Simulation summary

monoclinic magnesium tungsten boride (Mg$_{3}$W$_{2}$B$_{10}$) (No. 12) / PBE / D$_{calc}$ 6.77 g/cc / atomisation energy per atom 5.84 eV atom⁻¹ / electronic DOS g(E$_{F}$) 0.16 per eV per atom
orthorhombic rhenium manganese boride (Re$_{5}$MnB$_{2}$) (No. 38) / r²SCAN / D$_{calc}$ 17.33 g/cc / ΔE vs. competing phases 13 meV per atom / atomisation energy per atom 6.88 eV atom⁻¹ / electronic DOS g(E$_{F}$) 0.48 per eV per atom
LaSBr (P21/c) / r2SCAN+D4 / D$_{calc}$ 4.68 g/cc / ΔE vs. competing phases -9 meV per atom; vs experimental value: LaSBr (CeSI type, orthorhombic, Pbca): density 4.72 g/cm³ (X-ray density)
ilmenite CdTiO3 (R-3) / r2SCAN+rVV10 / D$_{calc}$ 5.91 g/cc / ΔE vs. competing phases -31 meV per atom / atomisation energy per atom 5.56 eV atom⁻¹; vs experimental value: density 5.8 g/cm³ (ilmenite)
orthorhombic intermetallic Cs$_{3}$LiSn$_{4}$ (No. 63) / r²SCAN / D$_{calc}$ 4.40 g/cc / atomisation energy per atom 2.50 eV atom⁻¹
double perovskite Y$_{2}$CoMnO$_{6}$ / r²SCAN / D$_{calc}$ 5.92 g/cc / ΔE vs. competing phases -13 meV per atom / atomisation energy per atom 6.18 eV atom⁻¹
monoclinic barium vanadium chloride (BaVCl$_{3}$) (No. 11) / r2SCAN+U / D$_{calc}$ 3.77 g/cc / ΔE vs. competing phases 327 meV per atom
HoGaAl (P-6m2) / r²SCAN / D$_{calc}$ 7.20 g/cc / ΔE vs. competing phases 19 meV per atom / electronic DOS g(E$_{F}$) 0.34 per eV per atom
full-Heusler Ni$_{2}$TiSn / r²SCAN / D$_{calc}$ 8.45 g/cc / ΔE vs. competing phases 55 meV per atom / atomisation energy per atom 4.74 eV atom⁻¹ / electronic DOS g(E$_{F}$) 0.58 per eV per atom; vs experimental value: density 8.35 g/cm³ (AlCu2Mn type, powder, X-ray density)
LuTl3 (Pm-3m) / PBE / D$_{calc}$ 12.14 g/cc / ΔE vs. competing phases 11 meV per atom / atomisation energy per atom 2.66 eV atom⁻¹ / electronic DOS g(E$_{F}$) 0.58 per eV per atom
A15 V3Sn (Pm-3n) / PBE / D$_{calc}$ 7.38 g/cc / ΔE vs. competing phases -46 meV per atom / atomisation energy per atom 4.89 eV atom⁻¹ / electronic DOS g(E$_{F}$) 1.72 per eV per atom
Li5Mn4O10 (P1) / r2SCAN+U / D$_{calc}$ 4.11 g/cc / ΔE vs. competing phases 48 meV per atom